DFT results

Formula; Space group; Functional; Remark; Result
FeAu2Sb; I4/mmm; TM; not the ground state; "N(E) within ~0.2 eV of E_F 0.657 states/eV per atom; mean Fermi speed 4.899 10⁵ m/s; DOS spin polarization near E_F -39.23 %; maximum atom-resolved spin moment 2.746 Bohr magnetons"
SnZn2; Fm-3m; r2SCAN; without LO-TO splitting; highest Γ-point phonon frequency 142 1/cm